HSE06 on r²SCAN geometries gives Fd-3m diamond doped to a level of 2.8×10²¹/cm³ by replacing 1.56% of its C with In (periodic dopants in the neutral charge state, lattice vectors of the r2SCAN-relaxed undoped host, spin-orbit effects omitted) (remark: not checked against measurements; the valence band edge is ill-defined) a theoretical mean energy of the minority-spin In p level in the gap (above the valence band edge) of 1.21 eV, a theoretical bottom of the minority-spin In p level in the gap (above the valence band edge) of 1.09 eV, a theoretical top of the minority-spin In p level in the gap (above the valence band edge) of 1.31 eV, a filling of the minority-spin In p level in the gap of 67 % and a share on In of the minority-spin In p level in the gap of 27 %.